| Formula | Space group | System | Method | Remark | Total magnetization of the cell [μ_B] | Largest on-site spin moment [μ_B] |
|---|---|---|---|---|---|---|
| TiMnO4 | P21/c | neutral Ti vacancy, 36-atom cell | DFT-r2SCAN | - | 4 | 2.515 |
| K2NaIrCl6 | I4/m | neutral K vacancy, 30-atom cell | N12 | - | 1 | 0.274 |
| beta-Y2Si2O7 | C2/m | Ag substituting for Si, 1 in 6 | GAM | - | 1 | 0.314 |
| InGaB2N4 | I-42m | neutral N vacancy, 32-atom cell | OFR2 | doubtful: the moment doesn't fit the electron count, so bands are partly filled on this k-mesh | 0.785 | 0.129 |
| Ag1 Cd2 In1 S4 | I-42m | titanium-for-indium substitution (Ti_In), 1-in-5 replacement | r2SCAN+rVV10 | - | 0.918 | 0.733 |
| Ac1 H1 Li1 Sb1 | P3m1 | neutral antimony monovacancy (V_Sb), 32 atoms per supercell | BLYP | doubtful: the moment doesn't fit the electron count, so bands are partly filled on this k-mesh | 0.726 | 0.029 |
| ordered Hg0.2Zn0.8S0.4Te0.6 | Cm | antimony-for-zinc substitution (Sb_Zn) (site 1 of 4), 1-in-12 replacement | r2SCAN+D3(BJ) | - | 1 | 0.265 |
| Al3 Ga3 N7 Sc1 | Cm | neutral nitrogen monovacancy (V_N) (site 5 of 7), 42 atoms per supercell | DFT-r2SCAN | - | 1 | 0.104 |
| Ag2CdSiS4 | Pmn21 | Ga substituting for Cd, 1 in 4 | SCAN+rVV10 | - | 0.998 | 0.296 |
| FeGa3 (iron trigallide) | P42/mnm | gold-for-gallium substitution (Au_Ga) (2-fold site), 4.17% Au doping | DFT-r2SCAN | doubtful | 2 | 1.387 |
| Cu1 F6 Rh1 | P-31c | oxygen-for-fluorine substitution (O_F), 8.33% O doping | AM05 | doubtful: the cells may be in different spin or electronic states, so their differences needn't come from the stated change | 3 | 0.673 |
| ordered Al2CS0.5Se0.5 | I-4 | antimony-for-selenium substitution (Sb_Se), 1-in-8 replacement | DFT (LDA) | - | 1 | 0.480 |
| Al4 As3 Ga3 P4 | R3m | sulfur-for-phosphorus substitution (S_P) (site 2 of 4), 1-in-12 replacement | DFT-PBEsol | doubtful | 0.341 | 0.019 |
| Mn2 O6 Ti1 | P-31m | neutral manganese monovacancy (V_Mn), 27 atoms per supercell | DFT-r2SCAN | not the ground state | 11 | 2.540 |
| NaSrAs | F-43m | neutral Li interstitial, 24-atom cell | BEEF-vdW | doubtful | 0.334 | 0.012 |
| Pb1 S2 Zn1 | P3m1 | neutral lead monovacancy (V_Pb) (3-fold site), 32 atoms per supercell | r2SCAN+D3(BJ) | doubtful: the moment doesn't fit the electron count, so bands are partly filled on this k-mesh | 1.889 | 0.450 |